When ScGe₂SbTe₅ (P3m1) (biaxial ε∥ = -1%, (0001) plane) is calculated with LDA, the computed smallest direct gap is 0.307 eV.
When In₅AlP₆ (Pm) (biaxial ε∥ = -2%, (001) plane) is calculated with HSE06@PBE, the computed smallest direct gap is 1.512 eV.